compound  case  functional  remark  result
polar Pca2₁ phase of ZrO₂ with 12.5 cat.% Cr and compensating vacancies on 3.12% of O sites  zero stress, one Zr₂₈Cr₄O₆₂ special quasirandom structure (SQS)  LDA  -  orientationally averaged static dielectric constant, clamped cell 24.8; ε_11^S (static, a = long axis) 21.5; static dielectric constant along b at fixed strain 25.3; static k value along the polar c axis at fixed strain 27.7
Sc-substituted anatase TiO₂ with 2 Sc on the Ti sublattice and 1 vacancy on the O sublattice per 24 f.u.  lowest arrangement found, stress-free, space group Pmm2, the ideal anatase cell's axes a ≤ b, single domain at 0 K and fixed strain  LDA  the same calculation in r2SCAN+rVV10 missed its lab check  isotropic average of the static dielectric tensor 40.1; total (electronic + ionic) dielectric constant along a 51.6; static relative permittivity along the b axis 44.7; static permittivity parallel to the c axis 24.0
tetragonal (P42/nmc) Hf0.75Zr0.25O2 with Ba on 3.12% of the cation sites and compensating vacancies on 1.56% of the O sites  stress-free, one quasi-random Hf23Zr8BaO63 cell  r2SCAN  the same calculation in r2SCAN+rVV10 missed its lab check; the tetragonal cell is distorted, and is tetragonal only on average  orientationally averaged static dielectric constant, clamped cell 37.4; minimum principal static dielectric constant (clamped, constant strain) 29.7; intermediate principal clamped static permittivity ε^S 32.9; highest principal static k value at fixed strain 49.8
Al+Ta co-substituted HfO₂ with the tetragonal P42/nmc structure (cation-site fractions: 6.25% Al, 6.25% Ta)  0% biaxial strain relative to the polar phase's (001) plane, lowest-energy orientation for this phase, one Hf₂₈Al₂Ta₂O₆₄ SQS cell  r2SCAN  the same calculation in r2SCAN+rVV10 missed its lab check; the tetragonal cell is distorted, and is tetragonal only on average  orientationally averaged static dielectric constant, clamped cell 23.0; clamped static out-of-plane κ for a fourfold axis lying in the film plane 27.4; minimum principal static dielectric constant (clamped, constant strain) 16.3; intermediate principal clamped static permittivity ε^S 25.1; highest principal static k value at fixed strain 27.8
monoclinic (P21/c) ZrO₂ where Gd and Sc occupy 6.25% and 6.25% of the cation sites and compensating vacancies occupy 3.12% of the O sites  zero stress, one Zr₂₈Gd₂Sc₂O₆₂ special quasirandom structure (SQS)  LDA  -  orientationally averaged static dielectric constant, clamped cell 19.0; minimum principal static dielectric constant (clamped, constant strain) 16.5; intermediate principal clamped static permittivity ε^S 19.3; highest principal static k value at fixed strain 21.2
monoclinic (P21/c) ZrO2 with Al on 6.25% of the cation sites and compensating vacancies on 1.56% of the O sites  clamped to the polar phase's (001) plane at +2% biaxial strain, in its own lowest orientation, one quasi-random Zr30Al2O63 cell  r2SCAN+rVV10  not checked against measurements  orientationally averaged static dielectric constant, clamped cell 19.1; static permittivity normal to the film at fixed strain, with its long axis in the film's plane and its twofold axis in the film's plane 21.5; mean electronic dielectric constant 4.74; minimum principal static dielectric constant (clamped, constant strain) 16.2; intermediate principal clamped static permittivity ε^S 19.3; highest principal static k value at fixed strain 21.7
polar orthorhombic (Pca21) Hf0.5Zr0.5O2 with Zn on 9.38% of the cation sites and compensating vacancies on 4.69% of the O sites  stress-free, one quasi-random Zr15Hf14Zn3O61 cell  LDA  linear only in small fields  orientationally averaged static dielectric constant, clamped cell 25.6; ε_11^S (static, a = long axis) 21.3; static dielectric constant along b at fixed strain 25.3; static k value along the polar c axis at fixed strain 30.3
polar orthorhombic (Pca21) HfO2 with Al on 6.25% of the cation sites and Nb on 6.25% of the cation sites  stress-free, one quasi-random Hf28Al2Nb2O64 cell  HSE06  -  orientationally averaged static dielectric constant, clamped cell 22.8; ε_11^S (static, a = long axis) 18.8; static dielectric constant along b at fixed strain 24.9; static k value along the polar c axis at fixed strain 24.6
polar Pca2₁ phase of Hf₀.₅Zr₀.₅O₂ with 12.5 cat.% In and compensating vacancies on 3.12% of O sites  zero stress, one Hf₁₄Zr₁₄In₄O₆₂ special quasirandom structure (SQS)  PBEsol  -  orientationally averaged static dielectric constant, clamped cell 27.4; ε_11^S (static, a = long axis) 20.9; static dielectric constant along b at fixed strain 26.8; static k value along the polar c axis at fixed strain 34.5
monoclinic (P21/c) ZrO2 with Ca on 3.12% of the cation sites and compensating vacancies on 1.56% of the O sites  clamped to the polar phase's (111) plane at +1% biaxial strain, in its own lowest orientation, one quasi-random Zr31CaO63 cell  r2SCAN  not checked against measurements  orientationally averaged static dielectric constant, clamped cell 21.4; static relative permittivity perpendicular to the film plane, strain held fixed, long axis inclined about 55° and twofold axis about 55° to the normal, the normal within the obtuse monoclinic angle 23.0; mean electronic dielectric constant 4.96; minimum principal static dielectric constant (clamped, constant strain) 18.8; intermediate principal clamped static permittivity ε^S 22.1; highest principal static k value at fixed strain 23.3
Ce-doped tetragonal HfO₂ (P42/nmc) with 3.12% of the cation sites substituted  zero stress, one Hf₃₁CeO₆₄ special quasirandom structure (SQS)  r2SCAN  the same calculation in r2SCAN+rVV10 missed its lab check; functionals disagree widely  orientationally averaged static dielectric constant, clamped cell 120.9; minimum principal static dielectric constant (clamped, constant strain) 17.4; intermediate principal clamped static permittivity ε^S 167.8; highest principal static k value at fixed strain 177.6
polar Pca2₁ phase of HfO₂ with 3.12 cat.% Ba and compensating vacancies on 1.56% of O sites  (001) film, biaxial strain ε = +3%, one quasi-random cation arrangement in a Hf₃₁BaO₆₃ cell  PBEsol  not checked against measurements  orientationally averaged static dielectric constant, clamped cell 28.6; film k value (static, out-of-plane, fixed strain) 30.7; mean electronic dielectric constant 5.07; ε_11^S (static, a = long axis) 22.3; static dielectric constant along b at fixed strain 32.8; static k value along the polar c axis at fixed strain 30.7